DFT results

1. orthorhombic Rb2AgAuCl5F (space group Fmm2, No. 42): r²SCAN E_form -1.38 eV/atom
2. orthorhombic Ta4IrZn3 (space group Pmmm, No. 47): r²SCAN E_form -0.18 eV/atom